Computed values

Within vdW-DF2, Zn substituting for Ga in HgGa2Po4 [I-42m] (1 in 10) (remark: doubtful: it includes the strain energy of another functional's geometry) is found to have a substitution energy of 0.23 eV.
Within PET-OMat-S+D3(BJ) (machine-learned potential), orthorhombic AsIrTe [Pmn21] is found to have a bulk modulus of 145 GPa.
The (100) surface plane of monoclinic CoS3V [P21/m] (5.8 Å thick layer) was studied in PBEsol, where its calculated band gap equals 0.00 eV.
The neutral Sn vacancy (site 2 of 3) in tetragonal Au3Ba2GeSn4 [P-4m2] (simulation box of 30 atoms) was studied in r2SCAN+D3(BJ)+SOC, where its density of states within about 0.4 eV of the Fermi level equals 0.374 states/eV per atom.
A neutral Sb antisite on the As site (site 1 of 4) in monoclinic Al7As4Sb3 [Cm] (28-atom host supercell, chemical potentials taken from the elemental phases) was studied in LDA (remark: doubtful: it includes the strain energy of another functional's geometry), where its formation energy equals 0.47 eV.
An As-for-S substitution (site 2 of 3) in orthorhombic AlNaP2S6 [Fdd2] (1 of 24 replaced) was studied in r2SCAN, where its calculated gap between filled and empty levels equals 1.078 eV.
monoclinic F6MgO2V2 [C2] was studied in HSE06, where its calculated gap between filled and empty levels equals 3.127 eV and its largest spin moment on one atom equals 0.847 μB.
Within MACE-MPA-0 (machine-learned potential), orthorhombic Au3Mg2SnSr3 [Amm2] is found to have a formation energy of -0.66 eV/atom.